Calculated properties

| Crystal | Space group | Theory | Result | experiment |
|---|---|---|---|---|
| Ag14AuZn | No. 38 | r²SCAN | states at the Fermi level per eV per atom of its element (Ag 4d) 0.038; states at the Fermi level per eV per atom of its element (Au 5d) 0.073; states at the Fermi level per eV per atom of its element (Zn 3d) 0.004 | - |
| Ca4BiAsN | No. 63 | r²SCAN+rVV10 | mean Bader charge (Ca) 1.39 e; mean Bader charge (Bi) -1.78 e; mean Bader charge (As) -1.91 e; mean Bader charge (N) -1.89 e | - |
| Pd3CuAg2 | No. 65 | r²SCAN | states at the Fermi level per eV per atom of its element (Pd 4d) 0.48; states at the Fermi level per eV per atom of its element (Cu 3d) 0.20; states at the Fermi level per eV per atom of its element (Ag 4d) 0.069 | - |
| Fe2AuO | No. 46 | r²SCAN + spin-orbit coupling | orbital moments (spins along b, Au) 0.055 μB; orbital moments (spins along c, Au) 0.052 μB | - |
| YAu3 | No. 225 | r²SCAN | formation energy -0.7 eV per atom | - |
| BaFeAsO | No. 129 | r²SCAN | interband ε2 (0.5 eV) 5.6; interband ε2 (0.75 eV) 7.4; interband ε2 (1 eV) 9.2; interband ε2 (1.25 eV) 7.1; interband ε2 (1.5 eV) 7.2; interband ε2 (2 eV) 4.1 | - |
| Cs2UW3O12 | P2/m | r²SCAN+U | electrons per atom (filled shells, Cs 5p) 6.0; band centre from the Fermi level (filled shells, Cs 5p) -9.20 eV; electrons per atom (filled shells, U 6d) 1.6; band centre from the Fermi level (filled shells, U 6d) -5.77 eV; electrons per atom (filled shells, U 5f) 2.6; band centre from the Fermi level (filled shells, U 5f) -3.00 eV | - |
| ScInS2 | No. 194 | r²SCAN shifted to the HSE06 gap | refractive index at 589 nm (across c) 3.36; refractive index at 589 nm (along c) 3.43 | - |
| BaSrZnS3 | No. 62 | r²SCAN+rVV10 shifted to the HSE06 gap | refractive index at long wavelengths 2.22; electronic permittivity 4.95; refractive index at 589 nm 2.32; birefringence at long wavelengths 0.043; birefringence at 589 nm 0.051; Abbe number 18 | - |
| Ag6Ga | No. 166 | r²SCAN | formation energy 0.0 eV per atom | - |
| MnRuAs2 | No. 31 | r²SCAN | plasma frequency 2.58 eV; rms Fermi velocity 2.90 ×10⁵ m/s; resistivity times mean free path 23.7 ×10⁻¹⁶ Ω m²; lowest plasma frequency 2.15 eV; highest plasma frequency 2.82 eV; resistivity times mean free path along best axis 18.9 ×10⁻¹⁶ Ω m² | - |
| LiPr2AgO2Se2 | No. 115 | r²SCAN | electron mass (in the ab plane) 0.30 m_e; electron mass (along c) 0.41 m_e | - |
| Y3Bi2S | No. 164 | r²SCAN+rVV10 | band centre from the Fermi level (filled shells, S 3p) -5.24 eV | - |
| TiTa2Sn | Cmcm | r²SCAN | states at the Fermi level 0.92 per eV per atom | - |
| NbCoRu2 | Amm2 | r²SCAN | formation energy -0.1 eV per atom | - |
| Y6Sn2AsTe3 | C2/m | r²SCAN+rVV10 | interband ε2 (3 eV) 8.6; interband ε2 (5 eV) 9.0 | - |
| RbCaScBr6 | No. 163 | r²SCAN+rVV10 | formation energy -2.1 eV per atom | - |
| Mg2Pt3In | No. 65 | r²SCAN | states at the Fermi level 0.20 per eV per atom | - |
| ZrIr2Si2 | No. 139 | r²SCAN | colour CIELAB (L*) 75; colour CIELAB (a*) 1; colour CIELAB (b*) 7; colour CIELAB (C*) 7 | - |
| Mg4Ag2ZnGa2 | No. 2 | r²SCAN | interband ε2 (3 eV) 9.5; interband ε2 (5 eV) 2.1 | - |
| ZrTi2Ni2Pd2As4 | No. 6 | r²SCAN | electrons per atom (filled shells, Pd 4d) 9.1; band centre from the Fermi level (filled shells, Pd 4d) -4.13 eV; electrons per atom (filled shells, As 4s) 1.6; band centre from the Fermi level (filled shells, As 4s) -12.16 eV; electrons per atom (filled shells, As 4p) 3.8; band centre from the Fermi level (filled shells, As 4p) -4.27 eV | - |
| Y2MnIr3Si4 | No. 115 | r²SCAN | log moment slope with log volume 1.10; hydrostatic bulk modulus 161 GPa | - |
| C30H18N6O4S12 | No. 2 | r²SCAN+rVV10 | distance to the next valence band 0.00 eV | - |
| K3BiTa2O9 | No. 164 | r²SCAN shifted to the HSE06 gap | refractive index at long wavelengths 2.10; electronic permittivity 4.43; refractive index at 589 nm 2.18; birefringence at long wavelengths 0.004; birefringence at 589 nm 0.006; Abbe number 20 | - |
| Sc4SbS3 | No. 194 | r²SCAN | electrons per atom (filled shells, Sc 3d) 2.0; band centre from the Fermi level (filled shells, Sc 3d) -3.14 eV; electrons per atom (filled shells, Sb 5s) 1.6; band centre from the Fermi level (filled shells, Sb 5s) -9.63 eV; electrons per atom (filled shells, Sb 5p) 3.9; band centre from the Fermi level (filled shells, Sb 5p) -2.74 eV | - |
| RbTaCl6 | No. 166 | r²SCAN+rVV10 | energy above hull 18 meV/atom; cohesive energy 4.01 eV/atom; density 3.58 g/cm³; formation energy with spin-orbit coupling -1.874 eV/atom | RbTaCl6 (phase not stated): formation enthalpy = -1363.9 kJ/mol (single crystal, 298 K) |
| La3PdC | No. 12 | r²SCAN | mean interband ε2 from 800 to 2500 nm 28 | - |
| LiSrBrCl2 | P21/m | r²SCAN+rVV10 | field gradient Vzz (Li) -0.085 ×10²¹ V/m²; field gradient's asymmetry (Li) 0.79; quadrupole coupling size (Li) 0.082 MHz; highest NQR line (Li) 0.045 MHz; field gradient Vzz (Sr) -1.60 ×10²¹ V/m²; field gradient's asymmetry (Sr) 0.32 | - |
| FeAsP | No. 31 | r²SCAN | mean Bader basin volume (Fe) 10.1 Å³; mean Bader basin volume (As) 16.2 Å³; mean Bader basin volume (P) 15.0 Å³ | - |
| Y2TiPt3Al4 | No. 115 | r²SCAN | states at the Fermi level per eV per atom of its element (Y 4d) 0.73; states at the Fermi level per eV per atom of its element (Ti 3d) 1.66; states at the Fermi level per eV per atom of its element (Pt 5d) 0.30; states at the Fermi level per eV per atom of its element (Al 3p) 0.51 | - |
| Ca2Pd3ZnSn4 | No. 115 | r²SCAN | interband ε2 (3 eV) 8.7; interband ε2 (5 eV) 6.3 | - |
| Ba2AgGa | No. 11 | r²SCAN | field gradient Vzz (Ag) -17.5 ×10²¹ V/m²; field gradient's asymmetry (Ag) 0.20; field gradient Vzz (Ga) 3.20 ×10²¹ V/m²; field gradient's asymmetry (Ga) 0.24; quadrupole coupling size (Ga) 13.2 MHz; highest NQR line (Ga) 6.69 MHz | - |